[PBE+D3] cadmium metastannate (No. 155): volume per atom = 13.5 A^3/atom
[DFT-PBEsol] Al2PAs (No. 160): hole eff. mass (directional harmonic avg.) = 0.275 mₑ
[DFT-PBE] ReMoO6 (Cmmm), +0.75% biaxial strain in the (100) plane: unit-cell parameter a = 7.376 Å, b-axis length = 12.92 Å, unit-cell parameter c = 7.646 Å, crystal density = 5.172 g/cm3, mean NN distance = 1.892 Å, shortest bond length from Mo to its first coordination sphere = 1.897 Å
[PBE+D3(BJ)] AlB5N5P (No. 38): volume per atom = 10.4 A^3/atom
[PET-MAD-S 1.6 (machine-learned potential)] CdSiN2 (No. 160): volume per atom = 12.1 A^3/atom
[mBJ] lithium aluminum telluride (No. 166): conduction-band effective mass = 0.33 mₑ
[PET-OMAD-S (machine-learned potential)] CsGeI2Br (No. 47), +2% biaxial strain parallel to (001), zero out-of-plane strain (remark: without LO-TO splitting): highest-frequency Γ mode without LO–TO splitting = 134 cm-1
[DFT-PBE] cubic LaAlO3 (Pm-3m), -2% biaxial strain in the (111) plane (remark: doubtful): hole eff. mass (directional harmonic avg.) = 0.853 mₑ
[DFT-r2SCAN] CdHgSeTe (No. 160): lowest optical phonon frequency at Γ (imaginary shown as negative) = 23.05 cm-1
[DFT-PBEsol] In2TeS (Ima2), -2.4% biaxial strain in the (001) plane: longest Te bond length in the first coordination shell = 2.814 Å, strain along the (001) plane normal = 2.212 %
[PET-MAD-S 1.6 (machine-learned potential)] Al2AsSb (No. 160): volume per atom = 26.2 A^3/atom
[PET-OMat-S (machine-learned potential)] magnesium metastannate (No. 161), -1% axial strain in the [0001] direction (remark: without LO-TO splitting): highest-frequency Γ mode without LO–TO splitting = 645 cm-1
[DFT-PBEsol] GaFe3O6 (No. 146), using the InFe3O6 cell parameters (remark: doubtful): calculated E_gap = 0.65 eV
[DFT-PBEsol] ZrHfSiGe (Pm): average distance from the Hf site to its 7 nearest neighbors = 2.772 Å
[RPBE] germanium diselenide (No. 122) (remark: doubtful): hole eff. mass (directional harmonic avg.) = 0.548 mₑ
[DFT-PBE] In2GaAlN4 (No. 156), under 6 GPa: volume per atom = 13.1 A^3/atom